DFT results

crystal  space group  case  theory  result  lab value
Ga1 K1 O4 Sn1  No. 59  -  DFT-r2SCAN  density 4.68 g/cm³; energy above competing phases 22 meV/atom; cohesive energy 4.56 eV/atom  -
G-phase Sc₆Ni₇Al₁₆  -  -  DFT-r2SCAN  density 4.24 g/cm³; energy above competing phases 12 meV/atom; cohesive energy 4.58 eV/atom; states at Fermi level 0.55 per eV per atom  -
Na5 P3 Si1  No. 12  -  DFT-r2SCAN  density 1.92 g/cm³; energy above competing phases 65 meV/atom; cohesive energy 2.73 eV/atom  -
C1 Cs1 F1 O3 Sn1  No. 8  -  DFT-r2SCAN  density 4.17 g/cm³; energy above competing phases 73 meV/atom; cohesive energy 4.87 eV/atom  -
Ag1 I6 Rb2 Rh1  No. 87  non-spin-polarized  r²SCAN+rVV10  density 5.34 g/cm³; cohesive energy 2.78 eV/atom  -
calcium titanate (CaTiO₃)  No. 62  -  DFT (LDA)  density 4.23 g/cm³  density = 4 g/cm³ (perovskite, specific gravity)
Br2 Cd6 Se5  No. 119  -  r²SCAN+D4  density 5.29 g/cm³; energy above competing phases 19 meV/atom  -
As2 Ge1 Ru3 Sc3  No. 189  -  DFT-r2SCAN  density 7.55 g/cm³; energy above competing phases -54 meV/atom; cohesive energy 5.56 eV/atom; states at Fermi level 0.27 per eV per atom  -
Ge1 K1 La1 Se4  No. 4  -  DFT-r2SCAN  density 4.40 g/cm³; energy above competing phases -32 meV/atom; cohesive energy 4.08 eV/atom  -
thallium tellurite (Tl₂TeO₃)  No. 31  -  DFT-r2SCAN  density 7.47 g/cm³; energy above competing phases 90 meV/atom; cohesive energy 3.40 eV/atom  -
Cr1 Cu1 F6  No. 148  -  r²SCAN+U  density 4.31 g/cm³; energy above competing phases -18 meV/atom  -
Al1 Ca2 Nb1 O6  No. 14  -  DFT-r2SCAN  density 4.44 g/cm³; energy above competing phases -26 meV/atom; cohesive energy 6.41 eV/atom  -